DFT results

Q: What does GGA-PBEsol give for CaMgAu2(110) [P4/mmm] (4.8 Å thick layer) (remark: doubtful)?
A: The mean density of states in a window of roughly ±0.2 eV centred on E_F is 0.669 states/eV per atom.

Task: estimate the LDA result for Y6GaSn2 [P-62m].
Answer: mean density of states in a window of roughly ±0.4 eV centred on E_F 1.385 states/eV per atom

Q: What does r²SCAN give for Ba3Ag4Sn2(001) [C2/m] (9.3 Å thick layer)?
A: The mean density of states in a window of roughly ±0.2 eV centred on E_F is 0.687 states/eV per atom.

Q: What does SOGGA give for Pt9Ag2Au4 [P-1] (remark: doubtful: it includes the strain energy of another functional's geometry)?
A: The formation energy per atom is 0.0 eV/atom.

Q: What does r²SCAN give for Ta3WCr8 [P3m1]?
A: The mean density of states in a window of roughly ±0.4 eV centred on E_F is 1.018 states/eV per atom.

Task: estimate the LDA result for BiSbTe3 [R3m].
Answer: theoretical largest energy gap near the Fermi level 0.203 eV and theoretical ε(lowest unoccupied) − ε(highest occupied) 0.203 eV

Task: estimate the PET-MAD-S 1.6 (machine-learned potential) result for Ba3ZnInGe2 [C2/c].
Answer: formation energy per atom -0.6 eV/atom

Task: estimate the SevenNet-0 (machine-learned potential) result for Cr2TaNbC4 [R-3m].
Answer: bulk modulus B 239 GPa

Q: What does r²SCAN give for Te substituting for Si in akimotoite (MgSiO3) [R-3] (1/8 substitution)?
A: The a is 4.845 Å, the cell length c is 13.56 Å, the mean distance between the dopant and its 6 nearest neighbours is 2.105 Å and the relative change in volume per atom is 4.910 %.

Task: estimate the r²SCAN+rVV10 result for Y2Pt3CuGe4 [C222].
Answer: mean density of states in a window of roughly ±0.4 eV centred on E_F 0.392 states/eV per atom

Task: estimate the GGA-PBEsol result for WFe2Al [P4/mmm].
Answer: mean density of states in a window of roughly ±0.2 eV centred on E_F 0.924 states/eV per atom, mean Fermi speed 2.759 10⁵ m/s, G_H 116.3 GPa, VRH Young's modulus 301.6 GPa, elastic modulus C11 363.0 GPa and elastic modulus C12 184.5 GPa

Q: What does HSE give for a neutral I vacancy in Eu2PI [R-3m] (28-atom cell)?
A: The net magnetic moment of the simulation cell (spin only) is 99 μ_B and the maximum atom-resolved spin moment is 6.934 μ_B.

Q: What does vdW-DF-cx give for YNi2SiP(100) [I4mm] (5.8 Å thick layer)?
A: The mean density of states in a window of roughly ±0.2 eV centred on E_F is 0.603 states/eV per atom.

Q: What does r²SCAN give for a free-standing 2D crystal of TeAsCl (remark: doubtful)?
A: The electron affinity (EA) is 3.5 eV.

Task: estimate the HSE06+D3(BJ) result for Br substituting for S (site 2 of 3) in In2S3 [Pbam] (1 in 24) (remark: doubtful: it includes the strain energy of another functional's geometry).
Answer: energy of substitution 1.0 eV

Task: estimate the vdW-DF2 result for V4Cr5 [C2/m].
Answer: mean density of states in a window of roughly ±0.4 eV centred on E_F 0.895 states/eV per atom

Task: estimate the GGA-PBEsol result for perovskite CaMoO3.
Answer: mean density of states in a window of roughly ±0.4 eV centred on E_F 0.503 states/eV per atom

Q: What does HISS give for TaZn3 [P6_3/mmc]?
A: The theoretical bandgap is 0.0 eV.

Task: estimate the DD-r²SCANH result for Sn substituting for As in AsOF [Pna2_1] (1/8 substitution) (remark: doubtful).
Answer: theoretical largest energy gap near the Fermi level 4.115 eV

Q: What does optB86b-vdW give for La substituting for Sr (15-fold site) in Sr2GeO4 [Ama2] (1/8 substitution)?
A: The net magnetic moment of the simulation cell (spin only) is 1 μ_B and the maximum atom-resolved spin moment is 0.187 μ_B.

Q: What does BLYP give for Sc2TiB6 [P6/mmm]?
A: The mean density of states in a window of roughly ±0.2 eV centred on E_F is 0.284 states/eV per atom.

Task: estimate the B1WC result for In2AlGa2As4Sb [Cm] (remark: doubtful: it includes the strain energy of another functional's geometry).
Answer: In2Ga3As4Sb–In2Al3As4Sb mixing energy (Imm2 endmembers as reference) -2.293 meV atom⁻¹

Q: What does GGA-PBEsol give for the (110) surface of CsInBr3 [Fm-3m] (16.1 Å film)?
A: The ionisation energy is 5.1 eV.

Task: estimate the HSE03 result for ScCu2Zn10 [P-1].
Answer: mean density of states in a window of roughly ±0.4 eV centred on E_F 0.307 states/eV per atom

Task: estimate the r²SCAN result for DyAgPb [P6_3mc].
Answer: V/N 25 Å³ per atom

Q: What does r²SCAN-L give for defect chalcopyrite ZnGa2Se4 [I-4]?
A: The theoretical largest energy gap near the Fermi level is 1.829 eV and the theoretical ε(lowest unoccupied) − ε(highest occupied) is 1.829 eV.
Experiment gives it a band gap of 2.2 eV (defect chalcopyrite, 298 K, approximate).

Task: estimate the r²SCAN result for Sc3InN4 [C2/c].
Answer: hole conductivity effective mass (directional harmonic mean) 0.596 m0

Q: What does r²SCAN give for Cs2CuMnCl6 [I4/mmm]?
A: The magnetic moment is 0.4 μ_B/atom.

Q: What does r²SCAN give for RbMoPO5Cl(100) [P4/nmm] (9.7 Å thick layer)?
A: The average nearest-neighbor distance is 1.813 Å, the film thickness t from the outermost nuclear positions is 8.931 Å and the minimum interatomic distance is 1.478 Å.

Q: What does r²SCAN+D3(BJ) give for O substituting for F in K2PdF4 [P4/mmm] (1/16 substitution)?
A: The net magnetic moment of the simulation cell (spin only) is 1 μ_B and the maximum atom-resolved spin moment is 0.560 μ_B.

Task: estimate the r²SCAN result for V2NiCu [P4/mmm].
Answer: mean density of states in a window of roughly ±0.2 eV centred on E_F 0.884 states/eV per atom and mean Fermi speed 3.521 10⁵ m/s

Q: What does SevenNet-0 (machine-learned potential) give for neutral Co on the Mo site in MoCo5 [R-3c] (36-atom simulation cell, Mo-rich chemical potentials)?
A: The defect formation energy is 0.6 eV.